a free-standing (111) film of 5 cation layers cut from cubic (Fm-3m) ZrO2, at -1.5% biaxial strain, bare, held to its symmetry
functional: r²SCAN on r²SCAN+rVV10 geometries
remark: not checked against measurements
energy of the equally strained crystal that it was cut from relative to the bulk monoclinic (P21/c) phase without strain: 186.0 meV per cation

isolated slab with 8 metal-atom layers built from bulk P42/nmc Hf0.5Zr0.5O2 in the (112) orientation, (hkl) in the 3.6 × 3.6 × 5.2 Å cell setting, Hf/Zr ordered in alternate planes, in-plane ε_xx = ε_yy = +3%, no adsorbates
functional: one-shot HSE06 on r²SCAN+rVV10 orbitals and geometries
remark: not checked against measurements
energy of the equally strained crystal that it was cut from relative to the bulk monoclinic (P21/c) phase without strain: 168.6 meV per cation

isolated slab with 6 metal-atom layers built from bulk P42/nmc HfO2 in the (001) orientation, orientation referred to a 3.6 Å × 3.6 Å × 5.2 Å cell, in-plane strain ε_xx = ε_yy = +3%, uncovered faces, symmetry kept fixed
functional: r²SCAN on r²SCAN+rVV10 geometries
remark: not checked against measurements
energy of the equally strained crystal that it was cut from relative to the bulk monoclinic (P21/c) phase without strain: 243.6 meV per cation